Computed values

an α-In2Se3-type monolayer of Ga2Se2Te (Se-Ga-Te-Ga-Se from the bottom), relaxed from a polar start, fourfold metal below and sixfold above
functional: DFT (LDA)
remark: not checked against measurements; rough, as the gap is nearly or fully closed; the polar form is unstable; another form is lower than the polar one
vertical centre-to-centre distance between the highest and lowest atoms: 6.69 Å
z_X,mid − (z_M1 + z_M2)/2: 0.349 Å
out-of-plane 2D polarization (positive upward): -7.64 pC/m
electrostatic potential step ΔV (upper minus lower vacuum): -0.862 V

α-In2Se3-structured Al2O3 single layer, relaxed from a polar starting structure with the fourfold-coordinated metal at the bottom and the sixfold-coordinated one on top
functional: r2SCAN+rVV10
remark: not checked against measurements; another form is lower than the polar one
vertical centre-to-centre distance between the highest and lowest atoms: 4.23 Å
z_X,mid − (z_M1 + z_M2)/2: 0.203 Å
out-of-plane 2D polarization (positive upward): -36.89 pC/m
electrostatic potential step ΔV (upper minus lower vacuum): -4.166 V

an α-In2Se3-type monolayer of AlInSe3 (Se-Al-Se-In-Se from the bottom), relaxed from a polar start, fourfold metal below and sixfold above
functional: r2SCAN+rVV10
remark: not checked against measurements; another form is lower than the polar one
vertical centre-to-centre distance between the highest and lowest atoms: 6.44 Å
z_X,mid − (z_M1 + z_M2)/2: 0.275 Å
out-of-plane 2D polarization (positive upward): -13.85 pC/m
electrostatic potential step ΔV (upper minus lower vacuum): -1.564 V